First-principles data

## GaInAsSb (space group P3m1, No. 156)
LDA results
energy of formation: -0.16 eV per atom

## K2BiRuO6 (space group Fm-3m, No. 225)
GGA-PBEsol results
energy of formation: -1.22 eV per atom

## zinc aluminum sulfide (ZnAl2S4) (space group R-3m, No. 166)
MACE-MPA-0+D3(BJ) (machine-learned potential) results
energy of formation: -1.00 eV per atom

## Sn3Sb2Se6 (space group P-31m, No. 162)
r2SCAN+rVV10 results
energy of formation: -0.28 eV per atom

## In3SbTe2 (space group I4/mmm)
LDA results
remark: doubtful: it includes the strain energy of another functional's geometry
energy of formation: -0.22 eV per atom

## AlLa2Y (space group I-4m2, No. 119)
r²SCAN results
energy of formation: -0.16 eV per atom

## WTa2Pt (space group P4/mmm, No. 123)
r²SCAN results
energy of formation: -0.30 eV per atom

## BaAuZn2 (space group R3m, No. 160)
r²SCAN results
energy of formation: -0.43 eV per atom

## AgGaSSe (space group I2_12_12_1, No. 24)
SevenNet-0 (machine-learned potential) results
energy of formation: -0.48 eV per atom

## HfNiRhIn (space group F-43m, No. 216)
SevenNet-0 (machine-learned potential) results
energy of formation: -0.61 eV per atom

## RuPdGaAl (space group F-43m, No. 216)
HSE results
energy of formation: -0.80 eV per atom

## Sc2SeTe2 (space group R-3m)
r2SCAN+rVV10 results
energy of formation: -1.56 eV per atom

## NiPt4Al5 (space group P4/mmm, No. 123)
LDA results
remark: doubtful: it includes the strain energy of another functional's geometry
energy of formation: -0.88 eV per atom

## Hf4BN (space group Cmmm, No. 65)
mBEEF results
remark: doubtful: it includes the strain energy of another functional's geometry
energy of formation: -0.78 eV per atom

## YPdAs (space group F-43m, No. 216)
PET-MAD-S 1.6+D3(BJ) (machine-learned potential) results
energy of formation: -1.26 eV per atom

## MgY2ScN (space group P4/mmm, No. 123)
r²SCAN results
energy of formation: -0.88 eV per atom